Simulation summary

## LuOs2AlC in Cmcm
r2SCAN results
maximum atomic magnetic moment μ_max: 0.05 μ_B
saturation magnetic polarisation Js: 0.04 T
abs((N_↑ − N_↓)/(N_↑ + N_↓)) at EF: 6 %

## Ag(100)|NiO|MgO at −2% strain
Our DFT code (r2SCAN) results
work function Φ: 3.00 eV
ordering energy (ΔE_ord): 123 meV
work of separation (WoS): 0.950 J m-2

## Ba₃MgS₃Br₂ in No. 193
r2SCAN results
mass density: 4.59 g/cm^3
decomposition energy (negative if stable): 76 meV per atom
cohesive energy: 4.37 eV atom⁻¹

## LuSi in Cmcm, (111) surface
PBE results
surface formation energy: 1.19 J m-2

## LaAg₂ in No. 74
PBE results
mass density: 7.89 g/cm^3
cohesive energy: 3.40 eV atom⁻¹
DOS at EF: 0.86 per eV per atom

## Mo5N6 in P63/mcm, (10-13) surface
r2SCAN results
surface formation energy: 2.02 J m-2

## Hg2CrO4 in P2/c, (102) surface
r2SCAN+rVV10 results
ionisation energy I at the semilocal level: 6.85 eV
semilocal EA: 5.56 eV

## Sr₂ZnF₆ in No. 68
r2SCAN results
theoretical band-gap energy: 6.26 eV

## 1:1:1 F/I/OLi-terminated Ge(111) surface (ε = −2%)
PBEsol results
remark: counted from the hydrogen-terminated face
change in surface stress: -0.543 N/m

## Ba₃Zn₆Si₄TeO₂₀ in No. 12
r2SCAN results
mass density: 5.03 g/cm^3
decomposition energy (negative if stable): -12 meV per atom
cohesive energy: 5.18 eV atom⁻¹
experiment: Ba3Zn6Si4TeO20 (monoclinic): density 5.025 g/cm³ (X-ray)

## K₂VO₂(PO₄) in No. 9, Oᵢ center
r2SCAN results
interstitial oxygen binding energy: -0.62 eV
relaxation volume Ω_rel of an interstitial oxygen atom: 12.9 Å3
change in total magnetization of the cell upon insertion of one O atom: 0.00 μ_B

## GaInAs2 at +1.5% strain
VASP (mBJ) results
band-to-band radiative recombination coefficient B: 0.263 10⁻¹⁰ cm³/s
log10 of the direct hole Auger coefficient Cp: -28.07 cm⁶/s
energy of the lowest X or L valley above the Γ valley: 0.566 eV